Formula; Case; Functional; Remark; Result
*MoO2Br2 → *MoO2Br + *Br on Mo(321) predosed with hydrogen to 10.8 atoms nm⁻²; in-plane cell area 1.11 nm²; RPBE//rev-vdW-DF2; the layer rearranges into a higher form than its reference, and a lower one may exist; energy of the transition state relative to the gas-phase reactant -2.49 eV
conversion of adsorbed CH3CH(CH3)OH to adsorbed CH3C(CH3)OH plus adsorbed hydrogen on Ru(0001) covered beforehand by 1.3 DMPD per nm²; 1.59 nm² cell, dmpd: 2,4-dimethylpentadienyl; optB88-vdW//rev-vdW-DF2; "the same calculation in rev-vdW-DF2 missed its lab check on clean surfaces' barriers; any barrier to entering the layer is left out"; energy of the transition state relative to the gas-phase reactant 0.08 eV
reaction Cu(hfac)(cod)* → Cu(hfac)* + cod* on Al-terminated θ-CuAl2(001) precovered with 15.9 Al per nm²; 1.83 nm² cell, cod: 1,5-cyclooctadiene, hfac: hexafluoroacetylacetonate; optB88-vdW//rev-vdW-DF2; "the same calculation in rev-vdW-DF2 missed its lab check on clean surfaces' barriers; the saddle has no imaginary mode on a rigid slab; the surface itself rearranges"; energy of the transition state relative to the gas-phase reactant -2.70 eV
the reaction Rh(Me-amd)(CO)2* → Rh(CH3NC(CH3)NCH2)(CO)2* + H* on Rh(111) precovered with 6.4 CH3 per nm²; 1.57 nm² cell, Me-amd: N,N'-dimethylacetamidinate; optB88-vdW//rev-vdW-DF2; "the same calculation in rev-vdW-DF2 missed its lab check on clean surfaces' barriers; any barrier to entering the layer is left out"; energy of the transition state relative to the gas-phase reactant -1.71 eV
reaction Al(C2H5)2(EtCp)* → Al(C2H5)(EtCp)* + C2H5* on Al-terminated NiAl(100); -; r2SCAN+rVV10//rev-vdW-DF2; the same calculation in rev-vdW-DF2 missed its lab check; energy of the transition state relative to the gas-phase reactant -2.46 eV
reaction Ir(EtCp)(chd)* → Ir(cyclo[CH2CHCHCHCHCH])(EtCp)* + H* on Ir(211) precovered with 1.6 (EtCp) per nm²; 1.82 nm² cell, chd: 1,3-cyclohexadiene; rev-vdW-DF2; this method missed its lab check on clean surfaces' barriers; energy of the transition state relative to the gas-phase reactant -2.72 eV
reaction NiCl2* → NiCl* + Cl* on Ni-terminated δ-Ni2Si(100) (axes b < a < c) precovered with 9.6 O per nm²; in-plane cell area 1.05 nm²; rev-vdW-DF2; "this method missed its lab check on clean surfaces' barriers; the layer has a lower arrangement that the search missed; the barrier may be too high, as the path starts above the reactants' lowest state; the surface itself rearranges; the layer rearranges into a higher form than its reference, and a lower one may exist; may include a further rebuilding of the surface; the saddle is mainly another motion than the bond's breaking"; "energy of the transition state relative to the gas-phase reactant -3.00 eV; energy of the transition state less that on the clean surface, both relative to the gas 0.67 eV"
the reaction Ti(C6H6)2* → Ti(cyclo[CCHCHCHCHCH])(C6H6)* + H* on Si-terminated C54-TiSi2(111) precovered with 17.6 Ti per nm²; 1.82 nm² cell; r2SCAN+rVV10//rev-vdW-DF2; "the same calculation in rev-vdW-DF2 missed its lab check on clean surfaces' barriers; the surface itself rearranges"; "energy of the transition state relative to the gas-phase reactant -4.30 eV; energy of the transition state less that on the clean surface, both relative to the gas -3.75 eV"
Al(CH3)2Cl* → Al(CH3)Cl* + CH3* on Br-precovered, Al-terminated Al3Ti(110) (8.6 Br/nm²); in-plane cell area 1.4 nm²; RPBE//rev-vdW-DF2; "the layer has a lower arrangement that the search missed; counts from the reactant's rearranged layer; the top may be too high, as its layer is in a higher form than the reactant's; may include a further rebuilding of the surface; a lower path, on which other bonds change too, may exist; only an estimate, as no saddle converged"; energy of the transition state relative to the gas-phase reactant 5.65 eV
the reaction MoOCl4* → MoOCl3* + Cl* on Si-terminated Mo3Si(110) precovered with 17.7 Mo per nm²; 1.35 nm² cell; optB88-vdW//rev-vdW-DF2; the same calculation in rev-vdW-DF2 missed its lab check on clean surfaces' barriers; "energy of the transition state relative to the gas-phase reactant -7.55 eV; energy of the transition state less that on the clean surface, both relative to the gas -4.11 eV"
reaction Ni(iPr-dad)2* → Ni(iPr-dad)* + iPr-dad* on Ni/Si-terminated NiSi(111) precovered with 2.6 Si per nm²; 1.54 nm² cell, iPr-dad: 1,4-diisopropyl-1,4-diazabutadiene; RPBE//rev-vdW-DF2; "the saddle has no imaginary mode on a rigid slab; the surface itself rearranges; DFT didn't follow the whole path"; energy of the transition state relative to the gas-phase reactant 1.28 eV
reaction Co(Me-amd)2* → Co(Me-amd)* + Me-amd* on Co/Si-terminated CoSi(100) precovered with 14.1 Si per nm²; 1.56 nm² cell, Me-amd: N,N'-dimethylacetamidinate; optB88-vdW//rev-vdW-DF2; "the same calculation in rev-vdW-DF2 missed its lab check on clean surfaces' barriers; the barrier may be far too high, as the path may not begin at the reactant's lowest pose; the surface itself rearranges; the saddle is mainly another motion than the bond's breaking; DFT didn't follow the whole path"; energy of the transition state relative to the gas-phase reactant -2.93 eV
SiHCl3* ⟶ SiCl3* + H* on a 5.1 nm⁻² F-precovered, Si-terminated PtSi(011) surface (b < a < c); in-plane cell area 1.58 nm²; RPBE//rev-vdW-DF2; -; energy of the transition state relative to the gas-phase reactant 1.59 eV